Simulation summary

At the r²SCAN+SOC level, a neutral vacancy on the Ge sublattice (VGe) (next to 2 Ni, 4 Pt and 2 Ru) in RuPt4NiGe4 (Amm2) (supercell of 30 atoms) shows a density of states within about 0.4 eV of the Fermi energy of 0.440 states/eV per atom.
According to optB86b-vdW, HfTiCrSi2 (Cmmm) has a density of states within about 0.4 eV of the Fermi energy of 0.583 states/eV per atom.
According to r2SCAN meta-GGA, a neutral Mo-on-V antisite in Mo2VO6 (P42/mnm) (36-atom cell) has a density of states within about 0.4 eV of the Fermi energy of 0.376 states/eV per atom, a spin polarisation of the electronic states near the Fermi level of 19.61 %, a net magnetic moment of the simulation cell (spin only) of 7.469 μB and a largest local magnetic moment (spin contribution) of 1.319 μB.
According to SG4, Ti12Zn3Sn (Im-3m) has a density of states within about 0.4 eV of the Fermi energy of 1.159 states/eV per atom and a ΔE_mix vs. Pm-3m Ti3Sn and Pm-3m Ti3Zn of -5.536 meV per atom.
According to r2SCAN meta-GGA, a neutral Sn-on-Ge antisite defect (SnGe) in Sr2SnGe2 (P4/mbm) (supercell of 30 atoms) has a density of states within about 0.4 eV of the Fermi energy of 0.414 states/eV per atom.
At the HSE03 level, a neutral vacancy on the Sc sublattice (VSc) (14-fold site) in Sc3Pd4Ag (R-3m) (supercell of 32 atoms) shows a density of states within about 0.4 eV of the Fermi energy of 0.475 states/eV per atom.
At the BEEF-vdW level, Mo substituting for Cr in CrPd9Ag2 (P4/mmm) (1 in 4) (remark: not the ground state) shows a density of states within about 0.4 eV of the Fermi energy of 1.047 states/eV per atom, a spin polarisation of the electronic states near the Fermi level of 16.78 % and a largest local magnetic moment (spin contribution) of 2.958 μB.
According to r2SCAN meta-GGA, Ni substituting for Ir in Hf2MnIr (Fm-3m) (1 in 8) has a density of states within about 0.4 eV of the Fermi energy of 0.244 states/eV per atom and a spin polarisation of the electronic states near the Fermi level of 8.21 %.
According to r²SCAN+SOC, a neutral vacancy on the Ca sublattice (VCa) in CaYAgCu (F-43m) (supercell of 32 atoms) has a density of states within about 0.4 eV of the Fermi energy of 0.706 states/eV per atom.
According to DFT-LDA, Ga substituting for Ge in CaNiGe (P4/nmm) (1 in 8) has a density of states within about 0.4 eV of the Fermi energy of 0.744 states/eV per atom.
According to HISS, Zn substituting for Pd (ZnPd) (site 3 of 4) in Ti2Pd9Ge (P4/mmm) (1 out of 36) has a density of states within about 0.4 eV of the Fermi energy of 0.284 states/eV per atom.
According to r2SCAN meta-GGA, LaAg5 (P6/mmm) has a density of states within about 0.4 eV of the Fermi energy of 0.592 states/eV per atom.
At the mBEEF level, Sn substituting for Si (SnSi) (12-fold site) in Cr2Nb2C3Si (P3m1) (x_Sn = 16.7%) shows a density of states within about 0.4 eV of the Fermi energy of 0.408 states/eV per atom, a spin polarisation of the electronic states near the Fermi level of 19.86 %, a net magnetic moment of the simulation cell (spin only) of 26.58 μB and a largest local magnetic moment (spin contribution) of 2.452 μB.
According to mBEEF, RhPt4Pd7 (P-3m1) has a density of states within about 0.4 eV of the Fermi energy of 1.572 states/eV per atom.
At the optB88-vdW level, a neutral vacancy on the Hf sublattice (VHf) (site 1 of 2) in Hf4InTe8 (R-3m) (supercell of 26 atoms) shows a density of states within about 0.4 eV of the Fermi energy of 0.317 states/eV per atom.
According to GGA-PBEsol, Sr4Pt2Cd6AlGa7 (I-42m) has a density of states within about 0.4 eV of the Fermi energy of 0.458 states/eV per atom.
At the r2SCAN meta-GGA level, Li substituting for Pd (LiPd) (4-fold site) in dipalladium silicide (P31m) (1 out of 18) shows a density of states within about 0.4 eV of the Fermi energy of 0.183 states/eV per atom.
At the HSE12 level, Ta2TiC3 (P-3m1) shows a density of states within about 0.4 eV of the Fermi energy of 0.239 states/eV per atom.
According to HSEsol, Pt7Cu (Fm-3m) has a density of states within about 0.4 eV of the Fermi energy of 0.827 states/eV per atom.
At the HSE06 hybrid DFT level, Ti substituting for vanadium (Ti_V) (next to 8 V) in V7Co (Im-3m) (1 out of 28) shows a density of states within about 0.4 eV of the Fermi energy of 0.916 states/eV per atom.
At the r2SCAN meta-GGA level, S substituting for Sb (SSb) in In7As5Sb2 (C2/m) (1 out of 4) shows a density of states within about 0.4 eV of the Fermi energy of 0.428 states/eV per atom.
According to HSE06 hybrid DFT, Bi substituting for Si in A15 Nb3Si (Pm-3n) (1 in 16) has a density of states within about 0.4 eV of the Fermi energy of 0.787 states/eV per atom.
At the r2SCAN meta-GGA level, infinite-layer barium cuprate shows a density of states within about 0.4 eV of the Fermi energy of 0.203 states/eV per atom.
At the GGA-PBEsol level, Cs substituting for K (CsK) in a sheet of KOsOCl4 (1 out of 4) shows a density of states within about 0.4 eV of the Fermi energy of 0.602 states/eV per atom, a spin polarisation of the electronic states near the Fermi level of -19.52 % and a largest local magnetic moment (spin contribution) of 0.275 μB.